[r2SCAN+rVV10] Cs2AgSbI6 in R-3: volumetric mass density = 4.96 g/cm³, decomposition energy ΔEd (compound minus competing phases) = 13 meV atom⁻¹, E_coh = 2.57 eV atom⁻¹